At the TASK level, MgLu$_2$O$_4$ (space group Fd-3m) shows a mean electron effective mass of 0.61 electron masses.

At the PBEsol level, Ta$_3$Al$_5$ (space group Fmm2) shows a lowest optical phonon at the zone centre (negative if imaginary) of 53.96 cm⁻¹, an electron-phonon coupling constant λ of 1.016 and an electrons' mean free path at 300 K of 2.009 nm.

According to r²SCAN+D3(BJ), Sr$_2$HgO$_2$Br$_2$ (space group C2/m) has a formation energy of -2.3 eV per atom.

At the r2SCAN level, Lu$_2$Ga$_2$P$_2$SbAs (space group P2) shows a lowest optical phonon at the zone centre (negative if imaginary) of 34.05 cm⁻¹.

At the PET-OMat-S (machine-learned potential) level, lanthanum orthotantalate (LaTaO$_4$) (space group I4$_1$/a) (+1.2% isotropic strain within the (001) plane) shows an energy relative to the unstrained cell of 2.907 meV/atom and a mean in-plane stress, positive in tension of 2.644 GPa.

According to SevenNet-l3i5 (machine-learned potential), Gd$_2$ScInO (space group P4/mmm) (remark: not the ground state; without LO-TO splitting) has a highest zone-center phonon frequency of 293 cm⁻¹.

At the PBEsol+SOC level, TiVN (space group P4/mmm) (in the TiTaN lattice) shows a density of states within about 0.2 eV of the Fermi level of 0.528 states/eV per atom and a mean Fermi velocity of 2.364 10⁵ m/s.

At the PBEsol level, CuAgGeS$_2$Te (space group Cm) shows a shear modulus (Hill average) of 22.72 GPa, a Young's modulus (Hill average) of 61.18 GPa, a Poisson's ratio (Hill average) of 0.346, a longitudinal speed of sound in a polycrystal of 4.219 km/s and a transverse speed of sound in a polycrystal of 2.046 km/s.

At the PBEsol level, ScGa4AlN6 (space group P3m1) shows a bulk modulus of 180 GPa.

At the r2SCAN level, Sn$_2$STe$_3$ (space group P-3m1) shows a density of states within about 0.4 eV of the Fermi level of 0.498 states/eV per atom.

At the AM05 level, ScNiAs (space group F-43m) (-1% isotropic strain within the (001) plane) shows a calculated band gap of 0.5 eV.

At the PET-OMAD-S (machine-learned potential) level, Sr$_4$As$_2$HBr (space group R-3m) shows a volume of 29 Å³ per atom.

At the PBEsol level, NbRu$_2$Cu (space group P4/mmm) shows an elastic constant C13 of 226.0 GPa, an elastic constant C33 of 332.2 GPa, an elastic constant C44 of 153.9 GPa, a Poisson's ratio (Hill average) of 0.313, a longitudinal speed of sound in a polycrystal of 6.125 km/s and a transverse speed of sound in a polycrystal of 3.195 km/s.

According to Stillinger-Weber (force field), Cd$_3$Zn$_2$Se$_2$Te$_3$ (space group R3m) (+1.5% isotropic strain within the (0001) plane) has an energy relative to the unstrained cell of 3.883 meV/atom and a mean in-plane stress, positive in tension of 1.423 GPa.

According to PET-MAD-S 1.6 (machine-learned potential), Cs$_2$Ac$_2$SeS$_3$ (space group Pm) (uniaxially strained by +1.6% along [100]) has an energy relative to the unstrained cell of 1.518 meV/atom and a uniaxial stress, positive in tension of 0.883 GPa.

According to TASK, Mg$_3$Ga$_2$O$_6$ (space group R3m) (remark: doubtful) has a hole mass (harmonic mean over directions) of 2.970 m_e.